Calculated properties

The point defect S_As (site 1 of 2) in ordered Ga₀.₅Al₀.₅As₀.₇₅Sb₀.₂₅ (Cmm2, orthorhombic) (1 of 12 replaced) was studied in r²SCAN, where its a equals 8.145 Å, its unit cell dimension b equals 8.302 Å, its length of lattice vector c equals 5.769 Å, its ⟨d⟩ from the doped site to its 4 NNs equals 2.497 Å and its relative variation of the volume per atom equals 0.148 %. The point defect Ge_P (site 3 of 3) in In₆N₂P₃Sb (Pm, monoclinic) (1 of 6 replaced) was studied in r²SCAN, where its a equals 5.751 Å, its unit cell dimension b equals 3.942 Å, its length of lattice vector c equals 12.31 Å, its ⟨d⟩ from the doped site to its 4 NNs equals 2.628 Å and its relative variation of the volume per atom equals 0.506 %. The point defect Ni_Cu (7-fold site) in SrCuBi (R3m, rhombohedral) (1 of 8 replaced) was studied in r²SCAN, where its a equals 4.590 Å, its length of lattice vector c equals 28.01 Å, its ⟨d⟩ from the doped site to its 7 NNs equals 2.917 Å and its relative variation of the volume per atom equals -0.390 %. Within r²SCAN, ordered In₀.₇₅Al₀.₂₅P₀.₇₅As₀.₂₅ (R3m, rhombohedral) is found to have an a of 4.135 Å and a length of lattice vector c of 81.09 Å. Within r²SCAN, the point defect Si_As (site 2 of 2) in Cs₂Mo₃As₃ (P6̄m2, hexagonal) (1 of 12 replaced) is found to have an a of 10.86 Å, a length of lattice vector c of 4.454 Å, a ⟨d⟩ from the doped site to its 4 NNs of 2.568 Å and a relative variation of the volume per atom of 0.241 %. Within PBEsol, RaSr₂PdO₅ (Immm, orthorhombic) is found to have an a of 3.965 Å, a unit cell dimension b of 5.966 Å, a length of lattice vector c of 11.64 Å, a mass per unit volume of 7.088 g/cm3, a mean nearest-neighbor separation of 2.221 Å and an average distance between Pd and its 6 nearest neighbours of 2.023 Å. The point defect N_O (next to 1 Cd, 3 Na and 2 Sn) in Na₂CdSnO₄ (P2/m, monoclinic) (1 of 16 replaced) was studied in r²SCAN, where its a equals 5.731 Å, its unit cell dimension b equals 3.225 Å, its length of lattice vector c equals 5.759 Å, its ⟨d⟩ from the doped site to its 6 NNs equals 2.348 Å and its relative variation of the volume per atom equals 0.492 %. Within r²SCAN, K₅PdO₂I (P4/mmm, tetragonal) is found to have an a of 5.301 Å and a length of lattice vector c of 9.236 Å. Sn substituting for Si in MgPtSi (Pnma) (1 in 16) was studied in r²SCAN, where its a equals 6.567 Å, its unit cell dimension b equals 4.122 Å, its length of lattice vector c equals 7.215 Å, its ⟨d⟩ from the doped site to its 4 NNs equals 2.692 Å and its relative variation of the volume per atom equals 1.689 %. Within r²SCAN, Sc6Si2C (Fm-3m) is found to have an a of 8.761 Å. Within PBEsol, Mn3Cu3Se8 (R-3m) is found to have an a of 7.062 Å and a length of lattice vector c of 18.00 Å. The point defect Pb_In (site 3 of 3) in In₃As₂Sb (Cmc2₁, orthorhombic) (4.17% Pb-doped) was studied in r²SCAN, where its a equals 4.436 Å, its unit cell dimension b equals 23.02 Å, its length of lattice vector c equals 7.270 Å and its relative variation of the volume per atom equals 0.960 %.